Simulation summary

Q: What does PBEsol + dilute-defect thermodynamics give for the Ti vacancy in hexagonal pentatitanium trisilicide (P63/mcm) (4-fold site with point symmetry 3.2) (remark: the same calculation in r2SCAN missed its lab check on diffusion in compounds)?
A: The effective formation energy at 300 °C in the stoichiometric crystal is 2.86 eV, the effective formation energy at 300 °C with 0.2 at.% excess Si is 1.99 eV and the effective formation energy at 300 °C with 0.2 at.% excess Ti is 3.40 eV.

Q: What does RPBE + dilute-defect thermodynamics give for the Re vacancy in tetragonal Re2Al (I4/mmm) (remark: the same calculation in r2SCAN missed its lab check on diffusion in compounds)?
A: The effective formation energy at 300 °C in the stoichiometric crystal is 2.42 eV, the effective formation energy at 300 °C with 0.2 at.% excess Al is 1.98 eV and the effective formation energy at 300 °C with 0.2 at.% excess Re is 2.87 eV.

Task: estimate the PBEsol + dilute-defect thermodynamics result for an Al antisite on the Y site in hexagonal Al3Y (P63/mmc) (remark: not checked against measurements).
Answer: effective formation energy at 300 °C in the stoichiometric crystal 1.60 eV, effective formation energy at 300 °C with 0.2 at.% excess Al 0.00 eV and effective formation energy at 300 °C with 0.2 at.% excess Y 4.10 eV

Task: estimate the RPBE + dilute-defect thermodynamics result for Hf vacancy in Hf2Si (I4/mcm) (remark: the same calculation in r2SCAN missed its lab check on diffusion in compounds).
Answer: effective formation energy at 300 °C in the stoichiometric crystal 3.63 eV, effective formation energy at 300 °C with 0.2 at.% excess Hf 4.84 eV and effective formation energy at 300 °C with 0.2 at.% excess Si 2.81 eV

Q: What does r2SCAN + dilute-defect thermodynamics give for the Al vacancy in trigonal Pd2Al3 (P-3m1) (crystallographic orbit of multiplicity 1, site-symmetry group -3m.) (remark: this method missed its lab check on diffusion in compounds)?
A: The effective formation energy at 300 °C in the stoichiometric crystal is 1.98 eV, the effective formation energy at 300 °C with 0.2 at.% excess Al is 2.21 eV and the effective formation energy at 300 °C with 0.2 at.% excess Pd is 1.58 eV.

Task: estimate the r2SCAN + dilute-defect thermodynamics result for Rh on Si's site in RhSi (P213) (remark: not checked against measurements).
Answer: effective formation energy at 300 °C in the stoichiometric crystal 2.06 eV, effective formation energy at 300 °C with 0.2 at.% excess Rh -0.11 eV and effective formation energy at 300 °C with 0.2 at.% excess Si 4.33 eV

Task: estimate the PBEsol + dilute-defect thermodynamics result for interstitial Si in RuSi (Pm-3m) (Si-Si dumbbell on Si's site, oriented about ⟨02-1⟩) (remark: not checked against measurements).
Answer: effective formation energy at 300 °C in the stoichiometric crystal 6.66 eV, effective formation energy at 300 °C with 0.2 at.% excess Ru 7.51 eV and effective formation energy at 300 °C with 0.2 at.% excess Si 5.82 eV

Task: estimate the RPBE + dilute-defect thermodynamics result for a Hf antisite on the Al site in tetragonal Al3Hf (I4/mmm) (D0_22 structure, Wyckoff multiplicity 4, site symmetry -4m2) (remark: not checked against measurements).
Answer: effective formation energy at 300 °C in the stoichiometric crystal 1.34 eV, effective formation energy at 300 °C with 0.2 at.% excess Al 3.29 eV and effective formation energy at 300 °C with 0.2 at.% excess Hf 0.36 eV

Q: What does PBEsol + dilute-defect thermodynamics give for the Si self-interstitial in cubic nickel disilicide (Fm-3m) (most stable open-site configuration found, dumbbells excluded) (remark: not checked against measurements; which defect holds an off-stoichiometry is unsure)?
A: The effective formation energy at 300 °C in the stoichiometric crystal is 3.65 eV, the effective formation energy at 300 °C with 0.2 at.% excess Ni is 3.94 eV and the effective formation energy at 300 °C with 0.2 at.% excess Si is 3.23 eV.

Q: What does PBEsol + dilute-defect thermodynamics give for Si on Lu's site in LuSi (Cmcm) (remark: not checked against measurements)?
A: The effective formation energy at 300 °C in the stoichiometric crystal is 2.55 eV, the effective formation energy at 300 °C with 0.2 at.% excess Lu is 7.09 eV and the effective formation energy at 300 °C with 0.2 at.% excess Si is 0.00 eV.

Q: What does r2SCAN + dilute-defect thermodynamics give for Zr on Si's site in Zr2Si (I4/mcm) (remark: not checked against measurements; uses lower magnetic states in which it wasn't relaxed)?
A: The effective formation energy at 300 °C in the stoichiometric crystal is 3.47 eV, the effective formation energy at 300 °C with 0.2 at.% excess Si is 5.98 eV and the effective formation energy at 300 °C with 0.2 at.% excess Zr is 0.00 eV.

Task: estimate the PBEsol + dilute-defect thermodynamics result for Ni vacancy in Al3Ni (Pnma) (remark: the same calculation in r2SCAN missed its lab check on diffusion in compounds).
Answer: effective formation energy at 300 °C in the stoichiometric crystal 1.05 eV, effective formation energy at 300 °C with 0.2 at.% excess Al 0.00 eV and effective formation energy at 300 °C with 0.2 at.% excess Ni 1.84 eV

Task: estimate the PBEsol + dilute-defect thermodynamics result for an Al antisite on the Mo site in monoclinic Al8Mo3 (C2/m) (Wyckoff multiplicity 2, site symmetry 2/m, β = 101°) (remark: not checked against measurements).
Answer: effective formation energy at 300 °C in the stoichiometric crystal 2.90 eV, effective formation energy at 300 °C with 0.2 at.% excess Al 1.06 eV and effective formation energy at 300 °C with 0.2 at.% excess Mo 4.60 eV

Task: estimate the RPBE + dilute-defect thermodynamics result for a Ti antisite on the Si site in orthorhombic titanium disilicide (Cmcm) (Wyckoff multiplicity 4, site symmetry m2m, lowest such form found) (remark: not checked against measurements).
Answer: effective formation energy at 300 °C in the stoichiometric crystal 2.12 eV, effective formation energy at 300 °C with 0.2 at.% excess Si 3.33 eV and effective formation energy at 300 °C with 0.2 at.% excess Ti -0.17 eV

Task: estimate the PBEsol + dilute-defect thermodynamics result for Zr on Al's site in Al3Zr (I4/mmm) (site of multiplicity 4 and symmetry mmm., D023 structure) (remark: not checked against measurements).
Answer: effective formation energy at 300 °C in the stoichiometric crystal 2.66 eV, effective formation energy at 300 °C with 0.2 at.% excess Al 4.55 eV and effective formation energy at 300 °C with 0.2 at.% excess Zr 1.08 eV

Task: estimate the RPBE + dilute-defect thermodynamics result for an Al antisite on the Mo site in rhombohedral Al5Mo (R-3c) (remark: not checked against measurements).
Answer: effective formation energy at 300 °C in the stoichiometric crystal 0.78 eV, effective formation energy at 300 °C with 0.2 at.% excess Al 0.00 eV and effective formation energy at 300 °C with 0.2 at.% excess Mo 2.98 eV

Q: What does PBEsol + dilute-defect thermodynamics give for the Al vacancy in cubic Al2Sc (Fd-3m) (remark: the same calculation in r2SCAN missed its lab check on diffusion in compounds)?
A: The effective formation energy at 300 °C in the stoichiometric crystal is 1.51 eV, the effective formation energy at 300 °C with 0.2 at.% excess Al is 1.98 eV and the effective formation energy at 300 °C with 0.2 at.% excess Sc is 1.03 eV.

Q: What does PBEsol + dilute-defect thermodynamics give for Al on Ni's site paired with interstitial Ni in Ni5Al3 (Cmmm) (lowest such form found, with the a axis shorter than b) (remark: not checked against measurements)?
A: The effective formation energy at 300 °C in the stoichiometric crystal is 3.94 eV, the effective formation energy at 300 °C with 0.2 at.% excess Al is 3.67 eV and the effective formation energy at 300 °C with 0.2 at.% excess Ni is 4.22 eV.

Q: What does RPBE + dilute-defect thermodynamics give for Hf_Al–Al_i defect pair in orthorhombic HfAl (Cmcm) (lowest-energy configuration found) (remark: not checked against measurements)?
A: The effective formation energy at 300 °C in the stoichiometric crystal is 3.71 eV, the effective formation energy at 300 °C with 0.2 at.% excess Al is 4.31 eV and the effective formation energy at 300 °C with 0.2 at.% excess Hf is 3.12 eV.

Task: estimate the PBEsol + dilute-defect thermodynamics result for the Al self-interstitial in cubic ruthenium aluminide (Pm-3m) (two Al atoms sharing one Al site, pair axis roughly ∥ ⟨110⟩) (remark: not checked against measurements; uses lower magnetic states in which it wasn't relaxed).
Answer: effective formation energy at 300 °C in the stoichiometric crystal 5.56 eV, effective formation energy at 300 °C with 0.2 at.% excess Al 4.98 eV and effective formation energy at 300 °C with 0.2 at.% excess Ru 6.13 eV

Task: estimate the r2SCAN + dilute-defect thermodynamics result for the Sc self-interstitial in cubic ScAl (Pm-3m) (two Sc atoms sharing one Sc site, pair axis roughly ∥ ⟨101⟩) (remark: not checked against measurements).
Answer: effective formation energy at 300 °C in the stoichiometric crystal 4.22 eV, effective formation energy at 300 °C with 0.2 at.% excess Al 4.79 eV and effective formation energy at 300 °C with 0.2 at.% excess Sc 3.81 eV

Task: estimate the r2SCAN + dilute-defect thermodynamics result for the Al vacancy in tetragonal niobium trialuminide (I4/mmm) (TiAl3 prototype (D022), site multiplicity 2, site point group 4/mmm) (remark: this method missed its lab check on diffusion in compounds).
Answer: effective formation energy at 300 °C in the stoichiometric crystal 2.08 eV, effective formation energy at 300 °C with 0.2 at.% excess Al 2.70 eV and effective formation energy at 300 °C with 0.2 at.% excess Nb 1.61 eV

Task: estimate the PBEsol + dilute-defect thermodynamics result for the Ca self-interstitial in cubic Al2Ca (Fd-3m) (most stable open-site configuration found, dumbbells excluded) (remark: not checked against measurements).
Answer: effective formation energy at 300 °C in the stoichiometric crystal 4.66 eV, effective formation energy at 300 °C with 0.2 at.% excess Al 5.55 eV and effective formation energy at 300 °C with 0.2 at.% excess Ca 3.57 eV

Task: estimate the PBEsol + dilute-defect thermodynamics result for an Os antisite on the Al site in tetragonal Os2Al3 (I4/mmm) (Wyckoff site of multiplicity 2 (4/mmm)) (remark: not checked against measurements; uses lower magnetic states in which it wasn't relaxed).
Answer: effective formation energy at 300 °C in the stoichiometric crystal 1.36 eV, effective formation energy at 300 °C with 0.2 at.% excess Al 2.72 eV and effective formation energy at 300 °C with 0.2 at.% excess Os 0.00 eV

Q: What does PBEsol + dilute-defect thermodynamics give for the Al vacancy in cubic IrAl (Pm-3m) (remark: the same calculation in r2SCAN missed its lab check on diffusion in compounds; pairs of vacancies form at almost no cost in this crystal)?
A: The effective formation energy at 300 °C in the stoichiometric crystal is 0.12 eV, the effective formation energy at 300 °C with 0.2 at.% excess Al is 0.23 eV and the effective formation energy at 300 °C with 0.2 at.% excess Ir is 0.01 eV.

Q: What does PBEsol + dilute-defect thermodynamics give for a Pt antisite on the Al site in trigonal Pt2Al3 (P-3m1) (crystallographic orbit of multiplicity 2, site-symmetry group 3m.) (remark: not checked against measurements)?
A: The effective formation energy at 300 °C in the stoichiometric crystal is 2.56 eV, the effective formation energy at 300 °C with 0.2 at.% excess Al is 4.24 eV and the effective formation energy at 300 °C with 0.2 at.% excess Pt is 0.54 eV.

Q: What does r2SCAN + dilute-defect thermodynamics give for a Ta antisite on the Si site in tetragonal ditantalum silicide (I4/mcm) (remark: not checked against measurements)?
A: The effective formation energy at 300 °C in the stoichiometric crystal is 3.64 eV, the effective formation energy at 300 °C with 0.2 at.% excess Si is 6.35 eV and the effective formation energy at 300 °C with 0.2 at.% excess Ta is 0.00 eV.

Task: estimate the r2SCAN + dilute-defect thermodynamics result for a Si antisite on the Ni site in cubic trinickel silicide (Pm-3m) (remark: not checked against measurements; uses lower magnetic states in which it wasn't relaxed).
Answer: effective formation energy at 300 °C in the stoichiometric crystal 0.99 eV, effective formation energy at 300 °C with 0.2 at.% excess Ni 1.99 eV and effective formation energy at 300 °C with 0.2 at.% excess Si 0.00 eV

Q: What does PBEsol + dilute-defect thermodynamics give for Ti vacancy in Al2Ti (Cmmm) (with the a axis shorter than b) (remark: the same calculation in r2SCAN missed its lab check on diffusion in compounds)?
A: The effective formation energy at 300 °C in the stoichiometric crystal is 1.42 eV, the effective formation energy at 300 °C with 0.2 at.% excess Al is 0.68 eV and the effective formation energy at 300 °C with 0.2 at.% excess Ti is 2.17 eV.

Q: What does PBEsol + dilute-defect thermodynamics give for Ti vacancy in Al3Ti (I4/mmm) (D022 structure) (remark: the same calculation in r2SCAN missed its lab check on diffusion in compounds)?
A: The effective formation energy at 300 °C in the stoichiometric crystal is 1.47 eV, the effective formation energy at 300 °C with 0.2 at.% excess Al is 0.51 eV and the effective formation energy at 300 °C with 0.2 at.% excess Ti is 2.42 eV.

Q: What does r2SCAN + dilute-defect thermodynamics give for a Ru antisite on the Al site in tetragonal Ru2Al3 (I4/mmm) (Wyckoff site of multiplicity 2 (4/mmm)) (remark: not checked against measurements; uses lower magnetic states in which it wasn't relaxed)?
A: The effective formation energy at 300 °C in the stoichiometric crystal is 1.84 eV, the effective formation energy at 300 °C with 0.2 at.% excess Al is 3.69 eV and the effective formation energy at 300 °C with 0.2 at.% excess Ru is -0.01 eV.

Q: What does PBEsol + dilute-defect thermodynamics give for the Al vacancy in cubic scandium trialuminide (Pm-3m) (remark: the same calculation in r2SCAN missed its lab check on diffusion in compounds)?
A: The effective formation energy at 300 °C in the stoichiometric crystal is 1.29 eV, the effective formation energy at 300 °C with 0.2 at.% excess Al is 1.71 eV and the effective formation energy at 300 °C with 0.2 at.% excess Sc is 0.87 eV.